{"compound": "hexagonal Ti₅Si₃", "space_group": "P6₃/mcm", "system": "substitutional zinc on the silicon site (ZnSi)", "method": "optB86b-vdW on r2SCAN geometries", "remark": "not checked against measurements", "dissolution energy of Zn with elemental bulk Zn and Si as reference states [eV]": 1.82}
{"compound": "Si₄O₅N₂-on-silicon system with (001) substrate orientation", "system": "Si atom (bonded to 3 O at 1.60 to 1.63 Å and 1 N at 1.70 Å; 3.0 Å from the defect's centre; 0.9 Å into the amorphous Si4O5N2 from the interface) at an N vacancy (charge -1; 3.0 Å into the amorphous Si4O5N2 from the interface) in a stack", "method": "HSE06", "remark": "one small model of the interface; atoms move off their sites", "ground-state intrinsic atomic orbital (IAO) charge on the silicon atom [e]": 1.72}
{"compound": "oxygen solute at the Σ9 (114)[11̄0] coincidence-site-lattice symmetric tilt boundary in bcc molybdenum", "system": "one solute atom per 0.84 nm²", "method": "r2SCAN", "remark": "not checked against measurements", "energy change on moving the solute from an interstitial site in bulk Mo to its most stable site on either fracture surface [eV]": -4.17}
{"compound": "amorphous Si:H at 10 at.% H concentration (cell composition H₁₂Si₁₀₈)", "system": "one H2O molecule, at one cell's lowest site, centred 2.81 Å from the nearest atom of the undisturbed glass, closest contact H to Si 2.52 Å", "method": "r2SCAN+rVV10", "remark": "not checked against measurements; a learned potential made the glass; for the intact gas, which may also react with the glass", "solution energy (relative to the free gas, negative if bound) [eV]": -0.21, "zero-point energy correction to the solution energy [eV]": 0.04}
{"compound": "O vacancy near the amorphous ZrO₂/amorphous Al₂O₃ interface", "system": "5.4 Å into the amorphous ZrO2 from interface 1, total charge +1, reaction: H in the O vacancy → the vacancy + H on a nearby anion", "method": "r2SCAN", "remark": "one path at one site in one model; only H's modes are counted; not checked against measurements", "ΔE_ZPE‡ (forward, H) [eV]": -0.044, "zero-point energy of the transition state minus that of the reactant state, with deuterium [eV]": -0.031, "ZPE correction to the reverse activation energy (H) [eV]": -0.132, "zero-point energy correction to the reverse barrier for deuterium [eV]": -0.094, "change in reaction energy due to zero-point energy, for hydrogen [eV]": 0.088, "reaction ZPE change, products minus reactants, with D [eV]": 0.062}
{"compound": "gas-phase reaction AlH2Cl → AlH + HCl", "method": "transition-state theory on r2SCAN-D4//PBE0-D3(BJ)", "remark": "not checked against measurements; the saddle lies below the separated products", "log10 of the high-pressure-limit unimolecular rate constant k∞ in s⁻¹ at 200 °C": -17.6, "log10 of the high-pressure-limit unimolecular rate constant k∞ in s⁻¹ at 300 °C": -12.1, "log10 of the high-pressure-limit unimolecular rate constant k∞ in s⁻¹ at 400 °C": -8.2}
{"compound": "Ti(N(CH₃)₂)Cl₂ on the mixed N/Ti termination of TiN(100)", "method": "optB88-vdW//rev-vdW-DF2", "remark": "the same calculation in rev-vdW-DF2 missed its lab check", "ΔE_f (vs. Ti(s), CH₄(g), NH₃(g), HCl(g), H₂(g)) [eV]": -3.87}
{"compound": "wurtzite-phase GaN in which arsenic occupies 2.08% of the anion positions", "system": "stress-free, Ga48N47As cell", "method": "HSE06", "remark": "the same calculation in r2SCAN+rVV10 missed its lab check", "high-frequency dielectric constant perpendicular to the c axis": 5.22, "ε_∞,∥": 5.38}
{"compound": "bare (0001) surface of α-Al₂O₃", "system": "C atom (bonded to 2 F and 2 C; one of 4 alike) of intact adsorbed octafluorocyclobutane, coverage 0.73 per nm²", "method": "HSE06 ΔSCF on r2SCAN+rVV10 geometries", "remark": "not checked against measurements; less sure, as electrons probably drifted into a level that the hole pulls down", "core-level C 1s binding-energy shift (relative to C bonded to 2 F and 2 C in gaseous C4F8) [eV]": -0.04}
{"compound": "reaction Ir(acac)3* → Ir(acac)2* + acac* on Ir(111) precovered with 1.9 acac per nm²", "system": "1.61 nm² cell, acac: acetylacetonate", "method": "harmonic transition-state theory on RPBE//rev-vdW-DF2", "remark": "the barrier may be too high, as the path starts above the reactants' lowest state; DFT didn't follow the whole path; may be too fast, as any rise to the separated fragments isn't counted; the reactant is unbound in this method, so this means little", "log10 of the forward rate constant in s⁻¹ at 200 °C": -49.3, "log10 of the forward rate constant in s⁻¹ at 300 °C": -39.1, "log10 of the forward rate constant in s⁻¹ at 400 °C": -31.9}
{"compound": "aqueous Si–O hydrolysis (cluster: Si(OH)₂F-OSi(OH)₃, model for: SiO₂, reagent: H2O, assisting species: H₂SO₄)", "system": "3 further explicit waters, etchant at 1 mol/L, its parts already together, associative path", "method": "LC-ωPBE-D3(BJ)/SMD//B3LYP-D4", "remark": "this method missed its lab check", "Gibbs free energy of association of the separated reactants into the reactant complex at 25 °C [kJ mol⁻¹]": 5.8, "Gibbs energy of activation Δ‡G for TS1 measured from the isolated reactants (formation of the Si-O bond, 25 °C) [kJ mol⁻¹]": 56.2, "G_rel of the 1st intermediate (adduct, T = 25 °C, referenced to separated reactants) [kJ mol⁻¹]": 40.9, "G_rel of the 2nd TS (H transfer, 25 °C, reference: reactants at infinite separation) [kJ mol⁻¹]": 59.5, "relative Gibbs energy of the adduct INT2 (25 °C, separated reactants as zero) [kJ mol⁻¹]": 50.7, "ΔG(TS3, H transfer) vs. separated reactants at 25 °C [kJ mol⁻¹]": 53.9}
{"compound": "(101̄5)[12̄10] STGB in hcp Hf", "method": "PBEsol + Landauer transport", "remark": "the same calculation in r2SCAN missed its lab check", "area-specific resistance [fΩ m²]": 2.94, "electron reflection coefficient R (mean) [%]": 63.7, "Landauer conductance per unit cross-sectional area [×10¹⁵ S/m²]": 0.2170}